DFT results

Crystal & Space group & Method & Alloy formation enthalpy from the I$\bar{4}$2m parent compounds Cu$_{3}$AsS$_{4}$ and Ag$_{3}$AsS$_{4}$ [meV atom⁻¹] \\
\hline
CuAg2AsS4 & C2 & r2SCAN & -3.687 \\